tetragonal Ir8Cu(110) surface (I4/mmm), 11.4 Å film by BLYP (remark: doubtful: it includes the strain energy of another functional's geometry) → surface energy γ 1.88 J/m^2
ScAl2 (P63/mmc), (10-10) surface, 13.8 Å film by DFT-r2SCAN → surface energy γ 1.42 J/m^2
tetragonal SrCoRuGe2(100) surface (I-4m2), 8.2 Å film by PET-OMat-S (machine-learned potential) → surface energy γ 1.32 J/m^2
cubic TaMn2Si(110) surface (Fm-3m), 8.2 Å film by optB86b-vdW (remark: doubtful: it includes the strain energy of another functional's geometry) → surface energy γ 2.73 J/m^2